Computed values

When Bi3AlO6 (R3, no. 146) is calculated with rSCAN, the calculated band gap is 2.65 eV.

When hafnium disulfide (HfS2) (Pca21, no. 29) is calculated with PET-OMat-S (machine-learned potential), the volume is 19.9 Å³/atom.

We ran PBE+U on Gd3ZnGe2 (Pnma, no. 62) and found that its volume is 24.2 Å³/atom.

When WTiO4 (Cmmm, no. 65) (biaxially strained by +3% in the (010) plane) is calculated with MACE-MPA-0 (machine-learned potential) (remark: doubtful: it relaxed to a cell whose proportions differ from the given one's by over 8%), the energy relative to the unstrained cell is 24.38 meV/atom and the mean in-plane stress, positive in tension is 10.89 GPa.

We ran PBEsol on In2AlP2As (Imm2, no. 44) ([010] axis strained uniaxially by -3%) and found that its calculated band gap is 0.92 eV.

When hcp titanium (biaxially strained by +0.5% in the (0001) plane) is calculated with MEAM (force field), the lowest optical phonon at the zone centre (negative if imaginary) is 171.8 cm⁻¹.

We ran PBEsol on BaPbHf2O6 (Pmm2, no. 25) ([001] axis strained by +2.4%, remaining dimensions unchanged) (remark: doubtful) and found that its hole mass (harmonic mean over directions) is 1.538 m_e.

We ran rSCAN on δ-MoN (P63mc) (+2% biaxial strain in the (0001) plane) (remark: doubtful: the average over energy may be far from the value at the Fermi level itself, and can even change the other way) and found that its density of states within about 0.4 eV of the Fermi level is 0.371 states/eV per atom.

We ran PET-OMat-S (machine-learned potential) on Ga5AlAs6 (R3) and found that its volume is 23.8 Å³/atom.

When IrRhNiAl3 (P3m1, no. 156) is calculated with SevenNet-0 (machine-learned potential) (remark: without LO-TO splitting), the highest zone-center phonon frequency is 267 cm-1.

We ran SCAN on AgInHf2O6 (P4/mmm, no. 123) (remark: doubtful) and found that its density of states within about 0.2 eV of the Fermi level is 0.067 states/eV per atom.

We ran PET-MAD-S 1.6 (machine-learned potential) on ordered Ta0.8Nb0.2C (R-3m, no. 166) and found that its shear modulus (Hill average) is 135.8 GPa, its Young's modulus (Hill average) is 344.3 GPa, its elastic constant C11 is 421.3 GPa, its elastic constant C12 is 131.8 GPa, its elastic constant C13 is 189.3 GPa and its elastic constant C33 is 358.0 GPa.

We ran PBE+D3(BJ) on A-lanthanum oxide ([0001] axis strained uniaxially by +2%) and found that its calculated band gap is 3.85 eV. As measured, unstrained La2O3 (P-3m1) has a band gap of 6.0 eV (indirect, approximate).

We ran PBEsol on AlIn3O6 (Pm) and found that its volume is 12.1 Å³/atom.

When germanium nitride (Ge3N4) (P31c, no. 159) is calculated with PBE, the volume is 12.8 Å³/atom.

We ran PBE on ScMnCo (Amm2, no. 38) (biaxially strained by +1% in the (100) plane) (remark: doubtful) and found that its lattice constant a is 8.204 Å, its lattice constant b is 4.923 Å, its lattice constant c is 8.344 Å, its density is 6.261 g/cm³, its mean distance to the nearest neighbour is 2.541 Å and its shortest distance from Mn to its first shell of neighbours is 2.382 Å.

When CrVO2S2 (Cmmm) is calculated with PBE, the calculated band gap is 0.00 eV.

When NaCl-type silver chloride ((111) biaxial strain, ε∥ = +2.4%, ε⊥ = 0) is calculated with PBEsol (remark: doubtful), the hole mass (harmonic mean over directions) is 0.664 m_e.

When NbAlBi (Cc, no. 9) (keeping the NbGaBi lattice) is calculated with LDA, the density of states within about 0.4 eV of the Fermi level is 0.606 states/eV per atom.

When Ga3P2As (Cc, no. 9) (biaxially strained by -3% in the (001) plane) is calculated with PBE, the calculated smallest direct gap is 1.152 eV.

When Gd3Ni6Si4P2 (Immm) is calculated with PBE+U, the net magnetic moment is 0.48 μB/atom.

When SrPbSn2O6 (P4/mmm, no. 123) is calculated with PBEsol, the formation energy is -1.88 eV/atom.

We ran PBE+D3(BJ) on AlB5P6 (Cm, no. 8) and found that its mean electron effective mass is 0.32 m_e.

When CdSnO2 (Pm) is calculated with PBE+D3(BJ), the formation energy is -1.13 eV/atom.